Calculated properties

C<sub>3</sub>H<sub>4</sub>N<sub>4</sub>Na<sub>2</sub>O<sub>7</sub> [C2/c]
functional: r²SCAN+rVV10
C<sub>46</sub>: -0.6 GPa